Simulation summary

## PtHf<sub>2</sub>S<sub>2</sub>Se<sub>4</sub> (space group Cm), +2% uniaxial strain along [001]
rev-vdW-DF2 results
hole mass (harmonic mean over directions): 0.402 m_e
energy relative to the unstrained cell: 0.514 meV/atom
uniaxial stress, positive in tension: 0.402 GPa

## Na<sub>2</sub>BaGeSSe<sub>3</sub> (space group Cm)
LMBJ results
hole mass (harmonic mean over directions): 1.318 m_e

## NaAg2PCl6 (space group #146)
r²SCAN+D3(BJ) results
hole mass (harmonic mean over directions): 1.240 m_e

## C<sub>10</sub>H<sub>10</sub>Br<sub>2</sub>N<sub>2</sub> (space group P-1), at 1 GPa
DFT (LDA) results
hole mass (harmonic mean over directions): 2.857 m_e

## BaKAs (space group P-62m), on the lattice of KBaSb
DFT (r2SCAN) results
hole mass (harmonic mean over directions): 0.412 m_e
elastic constant C11: 8.64 GPa
elastic constant C12: 27.83 GPa
elastic constant C13: 2.97 GPa
elastic constant C33: 32.90 GPa

## SnPb<sub>4</sub>Se<sub>3</sub>Te<sub>2</sub> (space group R-3m)
DFT (PBEsol) results
remark: doubtful: the gap is so narrow that the bands may be inverted
hole mass (harmonic mean over directions): 0.094 m_e

## LiH3NI (space group P21)
HSE06+D3 results
remark: doubtful
hole mass (harmonic mean over directions): 1.039 m_e

## CO<sub>2</sub> (space group P2<sub>1</sub>/c)
DFT (r2SCAN) results
hole mass (harmonic mean over directions): 1.727 m_e

## Mo<sub>3</sub>S<sub>3</sub>SeTe<sub>2</sub> (space group Cm)
rev-vdW-DF2 results
hole mass (harmonic mean over directions): 1.061 m_e

## Bi<sub>2</sub>Sb<sub>2</sub>STe<sub>5</sub> (space group R3m), +2% uniaxial strain along [11-20], other dimensions held
r²SCAN+D3(BJ) results
hole mass (harmonic mean over directions): 0.461 m_e
energy relative to the unstrained cell: 2.906 meV/atom
uniaxial stress, positive in tension: 1.453 GPa

## AuBa<sub>2</sub>P (space group R3m)
N12 results
remark: doubtful
hole mass (harmonic mean over directions): 2.352 m_e

## Nb<sub>2</sub>SrS<sub>6</sub> (space group P-31m)
BLYP results
hole mass (harmonic mean over directions): 0.718 m_e

## MoAl<sub>2</sub>O<sub>6</sub> (space group P-31m)
DFT (PBEsol) results
hole mass (harmonic mean over directions): 0.774 m_e
shear modulus (Hill average): 167.0 GPa
Young's modulus (Hill average): 409.5 GPa
elastic constant C11: 448.1 GPa
elastic constant C12: 142.8 GPa

## SnGe2Si13 (space group P-42m)
DFT (PBEsol) results
remark: doubtful: the gap is so narrow that the bands may be inverted
hole mass (harmonic mean over directions): 0.186 m_e

## Rb3SbF6 (space group R3), +2% biaxial strain in the (0001) plane
DFT (r2SCAN) results
remark: doubtful
hole mass (harmonic mean over directions): 6.315 m_e

## GaBN2 (space group P-6m2), at 3 GPa
r²SCAN+D4 results
remark: doubtful
hole mass (harmonic mean over directions): 0.513 m_e

## WZnO<sub>4</sub> (space group P2/c)
DFT (PBEsol) results
remark: doubtful
hole mass (harmonic mean over directions): 1.068 m_e

## KBa2O6I (space group R-3)
DFT (r2SCAN) results
remark: doubtful: the cell's symmetry or starting geometry may have kept it from a lower structure
hole mass (harmonic mean over directions): 2.610 m_e

## NaAlSiSe4 (space group I-4), on the lattice of NaAlSiS4
rSCAN results
remark: doubtful
hole mass (harmonic mean over directions): 1.185 m_e

## Ba<sub>2</sub>SiSSe<sub>3</sub> (space group P2<sub>1</sub>/m)
GLLB-SC results
remark: doubtful
hole mass (harmonic mean over directions): 0.567 m_e

## C<sub>4</sub>H<sub>5</sub>N<sub>2</sub>O<sub>3</sub>P (space group P2<sub>1</sub>/c), at 2 GPa
r²SCAN+D3(BJ) results
remark: doubtful
hole mass (harmonic mean over directions): 2.323 m_e

## Mg2Cd2S3Se (space group R-3m)
DFT (PBEsol) results
hole mass (harmonic mean over directions): 0.400 m_e

## CaSbO3 (space group R-3), on the lattice of CaBiO3
r²SCAN+D3(BJ) results
remark: doubtful
hole mass (harmonic mean over directions): 1.379 m_e

## WBi<sub>2</sub>O<sub>6</sub> (space group Aea2)
GAM results
hole mass (harmonic mean over directions): 3.959 m_e

## As<sub>2</sub>SO<sub>2</sub> (space group C2), +3% biaxial strain in the (001) plane
rev-vdW-DF2 results
hole mass (harmonic mean over directions): 1.016 m_e
energy relative to the unstrained cell: 6.739 meV/atom
mean in-plane stress, positive in tension: 1.915 GPa

## Al<sub>2</sub>CdTe<sub>4</sub> (space group P-42m)
r²SCAN+rVV10 results
remark: doubtful
hole mass (harmonic mean over directions): 0.630 m_e

## fcc Ar (space group Fm-3m), at 4 GPa
MS1 results
remark: doubtful
hole mass (harmonic mean over directions): 1.647 m_e

## GaIn<sub>7</sub>Se<sub>4</sub>S<sub>4</sub> (space group P3m1), -3% biaxial strain in the (0001) plane
rev-vdW-DF2 results
hole mass (harmonic mean over directions): 0.400 m_e
energy relative to the unstrained cell: 14.02 meV/atom
mean in-plane stress, positive in tension: -2.792 GPa

## Ag<sub>6</sub>RbCsTe<sub>4</sub> (space group C2/m), +0.8% uniaxial strain along [001]
hybrid DFT (HSE06) results
remark: doubtful: the result may have an error that comes from the set-up or the analysis
hole mass (harmonic mean over directions): 0.658 m_e

## ZrHf<sub>4</sub>Se<sub>10</sub>, freestanding sheet
optPBE-vdW results
hole mass (harmonic mean over directions): 0.185 m_e

## TlZn2I5 (space group C2), on the lattice of CsZn2I5
DFT (LDA) results
remark: doubtful
hole mass (harmonic mean over directions): 1.702 m_e

## C16H4Cl4N4 (space group P-1), +1% biaxial strain in the (010) plane
HSE06+D3(BJ) results
remark: doubtful
hole mass (harmonic mean over directions): 1.167 m_e